DFT results

polar Pca2_1 Hf<sub>0.5</sub>Zr<sub>0.5</sub>O<sub>2</sub>(111) slab between the (0001) faces of two ruthenium electrodes shorted together, 6 cation planes thick, ordered alloy, hcp Ru strained to fit the film, abrupt single-domain model, polarization counted from cubic fluorite, with La in place of all the outermost cations and 1/2 O removed for each outermost cation at its top interface, polarized toward the top interface by HSE06 band edges on the r²SCAN+rVV10 line-up (remark: this method missed its lab check) → electron barrier (interface that the polarization points away from) 2.17 eV, electron barrier (interface that the polarization points toward) 2.62 eV, hole barrier (interface that the polarization points away from) 3.50 eV, hole barrier (interface that the polarization points toward) 3.06 eV
dissociation of adsorbed CH<sub>3</sub>C(C)CHC into adsorbed CH<sub>2</sub>C(C)CHC and H on Ru(0001) by harmonic transition-state theory on optB88-vdW//rev-vdW-DF2 (remark: the same calculation in rev-vdW-DF2 missed its lab check on barriers) → log10 of the forward rate constant in s⁻¹ (200 °C) 4.9, log10 of the forward rate constant in s⁻¹ (300 °C) 6.3, log10 of the forward rate constant in s⁻¹ (400 °C) 7.2, log10 of the backward rate constant in s⁻¹ (300 °C, per site at unit coverages) 5.9
low-density amorphous InGaZnO<sub>4</sub> (4.75 g/cm³), Zn atom (bonded to 4 O; 2.27 Å from the defect) at an O vacancy (charge +2; the missing O was bonded to 2 In and 1 Zn; nearest metals In at 2.2 Å, Zn at 2.3 Å, In at 2.4 Å, Ga at 3.2 Å and In at 3.5 Å) by r2SCAN (remark: not checked against measurements; a learned potential made the glass; includes a lasting rearrangement of the glass; without the cell's charged background, about 0.2 eV higher per unit of positive charge; with the core hole its sign may differ) → initial-state Zn 1s binding-energy shift (relative to its element's mean in the defect-free film) 0.72 eV, initial-state Zn 1s binding-energy shift (relative to the same atom without the defect) 0.31 eV
Ir(acac)3 on the Si-covered Ir(111) surface (Si coverage 15.5 nm⁻²), 1.61 nm² cell, acac: acetylacetonate by rev-vdW-DF2 → longest C-C bond length within the adsorbate 1.50 Å, longest Ir-O bond length within the adsorbate 2.01 Å, longest C-O bond length within the adsorbate 1.29 Å
2H-tungsten diselenide [P6<sub>3</sub>/mmc], Co substituting for W, at the chemical-potential limit giving the lowest formation energy, Δμ(Co) = -0.26 eV, Δμ(W) = -0.95 eV (elemental references) by r²SCAN+rVV10 with HSE06 band edges (remark: the defect may not keep this charge in a larger cell; not checked against measurements) → formation energy with Fermi level at valence band top (charge +2) 2.64 eV
α-PbO<sub>2</sub>-type polymorph of TiO<sub>2</sub> with 2 substitutional Lu (Ti site) and 1 O vacancy per 8 TiO<sub>2</sub> units, most stable configuration found, fully relaxed cell by PBEsol (remark: the same calculation in r2SCAN+rVV10 missed its lab check; the α-PbO2-type cell is probably only metastable; the α-PbO2-type cell is partly reconstructed; these methods wrongly put other TiO2 phases below rutile; the α-PbO2-type cell's phonons weren't tested) → energy relative to the rutile phase -50.4 meV per formula unit
2×1-reconstructed Si(001), otherwise Cl-terminated, reaction Si2H6(g) → SiH3* + SiH3* (dissociative adsorption) at the two atoms of one dimer (bare Si and bare Si), periodic surface cell, 2.36 nm² by HSE06-D3(BJ)//r²SCAN+rVV10 with a CCSD(T) cluster correction (remark: r2SCAN+rVV10 missed its lab check on barriers) → activation barrier (from the adsorbed state) 0.49 eV, transition-state energy (relative to the separated reactants) -0.18 eV, reverse barrier 2.59 eV, overall barrier (largest rise from any state to a later one) 0.49 eV
unsupported 5-cation-layer (101) slab cleaved from ferroelectric o-Hf<sub>0.5</sub>Zr<sub>0.5</sub>O<sub>2</sub> (Pca21), polar axis along c, alternating Hf and Zr planes, clean surfaces by PBEsol on r²SCAN+rVV10 geometries (remark: not checked against measurements; it may have no barrier to the lower form; only metastable) → vacuum level at the polarization's positive face minus that at its negative face -0.95 eV
dried amorphous SiO<sub>2</sub> with 1.4 × 10¹⁴ free OH/cm² and strained, exposed surface Si, reaction Ru(tmm)(CO)3 → Ru(tmm)(CO)2* + CO (Ru(tmm)(CO)3 = tricarbonyl(trimethylenemethane)ruthenium), simulation cell cross-section 1.45 nm² by ωB97M-V//r²SCAN+rVV10 (remark: r2SCAN+rVV10 missed its lab check on barriers; a lower path may exist; one patch of a glass that a learned potential made; the slab has a lower form) → activation barrier (from the adsorbed state) 1.73 eV, transition-state energy (relative to the separated reactants) 0.99 eV
gaseous Sn(O2CH), name: (formato)tin by ωB97M-V//ωB97X-D3(BJ) → ground-state spin multiplicity 2
bond-breaking step MoCl<sub>5</sub>* → MoCl<sub>4</sub>* + chlorine adatom on molybdenum (110) with a preadsorbed C<sub>2</sub>H<sub>5</sub> density of 3.6 nm⁻², cell cross-section 1.12 nm^2 by optB88-vdW//rev-vdW-DF2 (remark: the same calculation in rev-vdW-DF2 missed its lab check on clean surfaces' barriers; the clean surface's value is doubtful; only an estimate, as no saddle converged; further bonds break past the saddle) → energy of the transition state less that on the clean surface, both relative to the gas 0.59 eV
B migration toward the Si-terminated (10-12) face of TaSi<sub>2</sub> from below, B_sub → B_ads at 1.0 atoms nm⁻², minimum-energy sites, subsurface site taken within the first 2.15 Å by RPBE on rescaled rev-vdW-DF2 geometries (remark: not checked against measurements) → overall barrier (without zero-point energy) 0.95 eV